Computed values

[hybrid DFT (HSE06)] an N vacancy near the interface of Al2O3 on GaN(0001), 6.1 Å into the GaN from interface 2, the N face, (000-1), of GaN against Al2O3, at a site bonded to 4 Ga (remark: one site in one model; not converged with the cell's size; this method missed its lab check): E_t − E_v (+3/+1), GaN = 0.67 eV, conduction band minimum of GaN minus the (+3/+1) charge transition level = 2.54 eV, (+3/+1) charge transition level above the VBM of amorphous Al2O3 = 2.16 eV, separation between the amorphous Al2O3 conduction-band edge and the +3/+1 trap level, E_C − E_t = 3.27 eV
[hybrid DFT (HSE06)] an O vacancy near the interface of SiO2 on the polar faces of GaN, 0.7 Å into the amorphous SiO2 from interface 1, the Ga face, (0001), of GaN against SiO2 (remark: one site in one model; one charge is only metastable; this method missed its lab check): E_t − E_v (0/-1), GaN = 3.36 eV